Simulation summary

According to r2SCAN meta-GGA, cubic inverse perovskite Ca3OSi has an E_onset (α = 10 μm⁻¹) of 0.482 eV, a reflectance at 589 nm of 27.77 %, an index of refraction n for 589 nm light of 2.933, an optical constant k at λ = 589 nm of 0.881, an index of refraction n for 193 nm light of 1.240 and an optical constant k at λ = 193 nm of 1.436.

According to DFT (PBEsol), O6ScY3 (R-3, No. 148) has an E_onset (α = 10 μm⁻¹) of 5.001 eV, a reflectance at 589 nm of 13.19 %, an index of refraction n for 589 nm light of 2.141, an optical constant k at λ = 589 nm of 0.000, an index of refraction n for 193 nm light of 2.599 and an optical constant k at λ = 193 nm of 1.171.

At the HSE06 hybrid DFT level, SrCaAg4Ge2S8 (P222) shows an E_onset (α = 10 μm⁻¹) of 3.570 eV, a reflectance at 589 nm of 18.17 %, an index of refraction n for 589 nm light of 2.486, an optical constant k at λ = 589 nm of 0.005, an index of refraction n for 193 nm light of 2.566 and an optical constant k at λ = 193 nm of 1.429.

At the DFT (PBEsol) level, Pb8Se3Te4S (Pm) shows an E_onset (α = 10 μm⁻¹) of 1.147 eV, a reflectance at 589 nm of 65.43 %, an index of refraction n for 589 nm light of 5.778, an optical constant k at λ = 589 nm of 4.573, an index of refraction n for 193 nm light of 1.264 and an optical constant k at λ = 193 nm of 1.593.

At the SCAN+rVV10 level, F3InO3Tl2W (R3, No. 146) shows an E_onset (α = 10 μm⁻¹) of 3.117 eV, a reflectance at 589 nm of 15.58 %, an index of refraction n for 589 nm light of 2.304, an optical constant k at λ = 589 nm of 0.000, an index of refraction n for 193 nm light of 2.215 and an optical constant k at λ = 193 nm of 1.509.

At the LAK level, Al4C3 (C2/m, No. 12) shows an E_onset (α = 10 μm⁻¹) of 4.075 eV, a reflectance at 589 nm of 21.37 %, an index of refraction n for 589 nm light of 2.719, an optical constant k at λ = 589 nm of 0.000, an index of refraction n for 193 nm light of 2.753 and an optical constant k at λ = 193 nm of 2.241. Measurements on Al4C3 (phase not stated) find a refractive index of 2.7 (at 589 nm, hexagonal).

At the DFT (PBEsol) level, Ir3P8Rh (P1, No. 1) shows an E_onset (α = 10 μm⁻¹) of 1.646 eV, a reflectance at 589 nm of 44.38 %, an index of refraction n for 589 nm light of 4.794, an optical constant k at λ = 589 nm of 0.952, an index of refraction n for 193 nm light of 1.950 and an optical constant k at λ = 193 nm of 2.547.

According to DFT (PBEsol), Cu2HfSeS2 (P21/m) has an E_onset (α = 10 μm⁻¹) of 1.778 eV, a reflectance at 589 nm of 40.71 %, an index of refraction n for 589 nm light of 4.019, an optical constant k at λ = 589 nm of 1.387, an index of refraction n for 193 nm light of 2.050 and an optical constant k at λ = 193 nm of 1.679.

According to rSCAN, rock-salt PbSe (Fm-3m, No. 225) has an E_onset (α = 10 μm⁻¹) of 1.666 eV, a reflectance at 589 nm of 50.15 %, an index of refraction n for 589 nm light of 5.528, an optical constant k at λ = 589 nm of 1.318, an index of refraction n for 193 nm light of 0.818 and an optical constant k at λ = 193 nm of 1.398. As measured, it has a refractive index of 4.59 (298 K, wavelengths above 3 um).

At the DFT (PBEsol) level, RbSe4TaTl2 (I-42m, No. 121) shows an E_onset (α = 10 μm⁻¹) of 2.566 eV, a reflectance at 589 nm of 28.97 %, an index of refraction n for 589 nm light of 3.331, an optical constant k at λ = 589 nm of 0.000, an index of refraction n for 193 nm light of 1.310 and an optical constant k at λ = 193 nm of 1.766.

At the r2SCAN meta-GGA level, β-BeO shows an E_onset (α = 10 μm⁻¹) of 8.879 eV, a reflectance at 589 nm of 6.250 %, an index of refraction n for 589 nm light of 1.667, an optical constant k at λ = 589 nm of 0.000, an index of refraction n for 193 nm light of 1.794 and an optical constant k at λ = 193 nm of 0.000. Measurements on BeO (P63mc) find a refractive index of 1.71 (average index).

According to DFT (PBEsol), Ca2CdO3 (P-3m1, No. 164) has an E_onset (α = 10 μm⁻¹) of 3.629 eV, a reflectance at 589 nm of 14.62 %, an index of refraction n for 589 nm light of 2.238, an optical constant k at λ = 589 nm of 0.000, an index of refraction n for 193 nm light of 2.129 and an optical constant k at λ = 193 nm of 0.900.

At the PBEsol0 level, HfPtS8TiZr (P2/m, No. 10) shows an E_onset (α = 10 μm⁻¹) of 2.393 eV, a reflectance at 589 nm of 31.12 %, an index of refraction n for 589 nm light of 3.523, an optical constant k at λ = 589 nm of 0.019, an index of refraction n for 193 nm light of 2.102 and an optical constant k at λ = 193 nm of 1.417.

According to SCAN+rVV10, La6AgAuO12 (C2/m) has an E_onset (α = 10 μm⁻¹) of 2.622 eV, a reflectance at 589 nm of 18.88 %, an index of refraction n for 589 nm light of 2.519, an optical constant k at λ = 589 nm of 0.195, an index of refraction n for 193 nm light of 2.403 and an optical constant k at λ = 193 nm of 1.030.

At the SCAN0 level, As2Ir2SeTe (P21, No. 4) shows an E_onset (α = 10 μm⁻¹) of 3.346 eV, a reflectance at 589 nm of 33.75 %, an index of refraction n for 589 nm light of 3.772, an optical constant k at λ = 589 nm of 0.000, an index of refraction n for 193 nm light of 2.730 and an optical constant k at λ = 193 nm of 3.075.

At the DFT (PBEsol) level, Ag4Cd2GeS8Si (Pm, No. 6) shows an E_onset (α = 10 μm⁻¹) of 2.523 eV, a reflectance at 589 nm of 25.07 %, an index of refraction n for 589 nm light of 2.982, an optical constant k at λ = 589 nm of 0.253, an index of refraction n for 193 nm light of 2.162 and an optical constant k at λ = 193 nm of 1.765.